Simulation summary

At the r2SCAN meta-GGA level, SrTa2H7 (Fd-3m, No. 227) shows a density ρ of 8.23 g/cc, an energy of cohesion of 3.76 eV per atom and an electronic density of states at the Fermi level N(E_F) of 0.135 per eV per atom.